Simulation summary

## layered LiNbO2, -2% (10-10) biaxial strain
PBEsol+DMFT results
largest long-lived d-shell local moment in the paramagnetic state: 0.000 μB
max. d-shell μ_inst: 1.510 μB

## rhombohedral Cd6BeS7 (#160)
PET-MAD-S 1.6 (machine-learned potential) results
remark: without LO-TO splitting
highest-frequency Γ mode without LO–TO splitting: 629 1/cm

## Nb, ε_biax = +2% in the (001) plane, all other strains zero
r²SCAN results
computed band gap E_g: 0.00 eV
expt.: unstrained Nb (Im-3m): band gap 0 eV (a metal, no gap)

## orthorhombic CrNb2CN2 (#71), ε_biax = +3% in the (010) plane, all other strains zero
PBEsol+DMFT results
largest long-lived d-shell local moment in the paramagnetic state: 2.450 μB
max. d-shell μ_inst: 2.875 μB

## trigonal CsNaSeF6 (#149), ε_biax = +2% in the (0001) plane, all other strains zero
PET-MAD-S 1.6 (machine-learned potential) results
E_strain: 2.616 meV atom⁻¹
average in-plane normal stress (+ tensile, − compressive): 0.993 GPa

## cubic TiPdPb (#216)
PBEsol results
m_e*: 0.85 m_0

## hexagonal NaSnP (#186)
rev-vdW-DF2 results
V/N: 25.5 Å^3/atom

## monoclinic BaSr2CaTe4 (#10)
r²SCAN results
wavenumber of the lowest-lying optical phonon at the Brillouin zone centre (negative if imaginary): 48.64 1/cm
ε_∞ (isotropic average): 5.483
mean long-wavelength refractive index: 2.342

## trigonal RbScSe2 (#164)
LDA+SOC results
m_e*: 0.73 m_0

## orthorhombic CoB (#62), ε_biax = +3% in the (010) plane, all other strains zero
r2SCAN+rVV10 results
computed band gap E_g: 0.00 eV
expt.: unstrained CoB (Pnma): band gap 0 eV (a metal, no gap)

## HfAg5 (P4/mmm)
PBEsol results
electronic DOS in a window of about ±0.2 eV centered on the Fermi energy: 0.525 states/eV per atom

## rhombohedral BaSrAuGe (#160)
r²SCAN results
electron-phonon resistivity at 300 K: 83.0 micro-ohm cm

## orthorhombic GaSc3InN5 (#44)
PBEsol results
formation energy: -1.19 eV atom⁻¹

## CsBa2O6At (R-3), on the lattice of RbBa2O6At
HSE06 results
computed band gap E_g: 3.28 eV

## cubic LaCd2 (#227)
r²SCAN results
electronic DOS in a window of about ±0.2 eV centered on the Fermi energy: 0.591 states/eV per atom
free-carrier plasma energy averaged over all directions: 3.841 eV
product of resistivity and electron mean free path, averaged over directions: 18.08 10⁻¹⁶ Ω m²

## orthorhombic Sn5Si3 (#38)
GFN1-xTB (tight binding) results
remark: without LO-TO splitting
highest-frequency Γ mode without LO–TO splitting: 435 1/cm

## B1 ZnO, under uniaxial strain of -1.5% in the [111] direction, other dimensions fixed
PBEsol+D4 results
total (electronic + ionic) dielectric constant: 23.0
expt.: unstrained ZnO (P63mc): static permittivity 9.26

## tetragonal NbMoIr2Al4 (#115)
r2SCAN+SOC results
formation energy: -0.45 eV atom⁻¹

## tetragonal SrCaO2 (#123), at p = 6 GPa
DSH results
computed direct band gap: 6.428 eV

## trigonal Ta3MoSi2C2 (#156), lattice parameters set to Ta3MoGa2C2 values
HSE06 results
electronic DOS in a window of about ±0.2 eV centered on the Fermi energy: 0.389 states/eV per atom

## tetragonal Ti2PdCu (#123), lattice parameters set to Sc2PdCu values
r²SCAN results
remark: without LO-TO splitting
highest-frequency Γ mode without LO–TO splitting: 185 1/cm

## cubic Hf3ZrC4 (#221)
r²SCAN results
EPC constant λ: 0.191
electron mean free path λ (300 K): 22.34 nm

## antifluorite Mg2Ge (#225)
r2SCAN+D3(BJ)-ATM results
V/N: 21.2 Å^3/atom

## hexagonal Co3Ni (#187)
MACE-MPA-0 (machine-learned potential) results
V/N: 10.9 Å^3/atom

## tetragonal MoRu3Cu2 (#123)
PET-MAD-S 1.6 (machine-learned potential) results
formation energy: 0.27 eV atom⁻¹

## cubic KTaO3, +1.2% axial strain in the [001] direction
PBEsol results
E_strain: 2.346 meV atom⁻¹
σ (uniaxial, tension positive): 4.859 GPa

## orthorhombic ZrHf3CN3 (#38)
HSE06 results
remark: doubtful: it includes the strain energy of another functional's geometry
formation energy: -1.65 eV atom⁻¹

## tetragonal CdFe2SiP (#107)
HISS results
computed band gap E_g: 0.00 eV

## tetragonal YMo2Si2C (#123)
r²SCAN results
basal-plane resistivity due to electron-phonon scattering at 300 K: 58.25 micro-ohm cm
c-axis electron-phonon resistivity at 300 K: 60.57 micro-ohm cm
EPC constant λ: 0.906
electron mean free path λ (300 K): 3.041 nm

## tetragonal MoMnFeAl (#99), +3.6% (100) biaxial strain
r²SCAN results
V/N: 13.1 Å^3/atom

## tetragonal IrNi2ZnB (#123)
r²SCAN results
density: 11.00 g/cm^3
average nearest-neighbor distance ⟨d_NN⟩: 2.084 Å
cell length a: 3.814 Å
c-axis length: 4.005 Å
avg. NN distance at the Zn site (12 neighbors): 2.742 Å

## tetragonal Sc8In (#139)
r²SCAN results
formation energy: -0.11 eV atom⁻¹